Computed values

r2SCAN+rVV10 gives the band of the torsion of OH bonded to Si (mixed with the antisymmetric Ru-C stretch of C bonded to O and Ru; one mode per cell) at the reacting site after the step Ru(chd)(CO)3 → Ru(chd)(CO)2* + CO (chd = 1,3-cyclohexadiene) on α-cristobalite SiO2(101) with 4.9 single silanols per nm² (1.6 nm² cell) (remark: not checked against measurements; the product may have lower forms) an absolute IR intensity A per cell (E-field perpendicular to the surface) of 0.9 km/mol. r2SCAN gives Sc on Ta's site in ferroelectric LiTaO3 in R3c (remark: this charge state isn't settled) a scandium Bader net charge at a total defect charge of +2 of 2.10 e, a scandium Bader net charge at a total defect charge of +1 of 2.08 e and a scandium Bader net charge at a total defect charge of -2 of 2.12 e.